Nb2P4Si4TaW (I4mm, No. 107) was studied in GGA-PBEsol, where its bulk modulus equals 193 GPa.

Within MACE-MPA-0 (machine-learned potential), LaCu7O12 (lanthanum copper oxide) (Im-3, No. 204) is found to have a bulk modulus of 167 GPa.

Within r²SCAN, In4Ga2Sb3As3 (P-4m2) is found to have a bulk modulus of 53 GPa.

Within DFT-LDA, NaSrSb (sodium strontium antimonide) (P63/mmc, No. 194) is found to have a bulk modulus of 33 GPa.

Within r²SCAN, V4Si2CN (P-3m1) is found to have a bulk modulus of 220 GPa.

Within PET-OMat-S (machine-learned potential), RbKCuAs (rubidium potassium copper arsenide) (P21/m, No. 11) is found to have a bulk modulus of 19 GPa.

Within MACE-MPA-0 (machine-learned potential), Ba3Cu2O5S2Sc2 (I4/mmm, No. 139) is found to have a bulk modulus of 82 GPa.

Within MACE-MPA-0 (machine-learned potential), the Re-Ir-Zn compound Re2Ir3Zn (P4/mmm, No. 123) is found to have a bulk modulus of 280 GPa.

MgCoO2 (P4/mmm) was studied in MACE-MPA-0 (machine-learned potential) (remark: not the ground state), where its bulk modulus equals 139 GPa.

Within EAM (force field), the Co-Pt compound CoPt5 (P4/mmm, No. 123) is found to have a bulk modulus of 269 GPa.

Within PET-MAD-S 1.6 (machine-learned potential), B6P3AsSb2 (P3m1) is found to have a bulk modulus of 140 GPa.

Fe2Pt3Ni7 (C2/m) was studied in GGA-PBEsol, where its bulk modulus equals 235 GPa.

Be2GeSb4Sn (I-4, No. 82) was studied in MACE-MPA-0 (machine-learned potential), where its bulk modulus equals 59 GPa.

Sr2AuP (strontium gold phosphide) (R3m, No. 160) (in the unit cell of Ba2AuP) was studied in PET-OMat-S (machine-learned potential), where its bulk modulus equals 15 GPa.

Within AM05, Ba2CN2H2 (P-3m1, No. 164) is found to have a bulk modulus of 41 GPa.

AgLuOSe (P4/nmm, No. 129) was studied in GGA-PBEsol, where its bulk modulus equals 90 GPa.

K2PdS2 (Cmc21) was studied in PET-OMAD-S (machine-learned potential), where its bulk modulus equals 34 GPa.

BaAu3Si (barium gold silicide) (P4/nmm, No. 129) was studied in r²SCAN, where its bulk modulus equals 74 GPa.

Within r²SCAN, Ba2PtCuSb2 (barium platinum copper antimonide) (P-6m2, No. 187) is found to have a bulk modulus of 56 GPa.

the Y-Li-Ga compound YLiGa (C2/m, No. 12) was studied in SevenNet-0 (machine-learned potential) (remark: doubtful: it relaxed to a cell whose proportions differ from the given one's by over 8%), where its bulk modulus equals 51 GPa.

Within PET-OMat-S (machine-learned potential), the Cu-Al compound CuAl8 (I4/mmm, No. 139) is found to have a bulk modulus of 79 GPa.

Within HSE, the Ti-Mo-Ni compound Ti2MoNi (P4/mmm, No. 123) (in the unit cell of Ti2MoPd) is found to have a bulk modulus of 128 GPa.

Ge2S3Sn4Te3 (P2/m, No. 10) was studied in PET-MAD-S 1.6 (machine-learned potential), where its bulk modulus equals 41 GPa.

AlIn4P3Sb2 (Imm2, No. 44) was studied in MACE-MPA-0 (machine-learned potential), where its bulk modulus equals 58 GPa.